Compound  Space group  System  Theory  Nearest-neighbour Bi–Si distance, charge state +1 [Å]  off-center distance of the Bi dopant, charge state +1 [Å]  Nearest-neighbour Bi–Si distance, charge state 0 [Å]  off-center distance of the Bi dopant, charge state 0 [Å]
ordered Ge0.25Si0.75  P-4m2  Bi incorporated on the Si sublattice (Bi(Si)), ordered alloy, Wyckoff position 2g with 2 Si and 2 Ge neighbors at an average distance of 2.38 Å  DD-RSH-CAM  2.62  0.00  2.64  0.03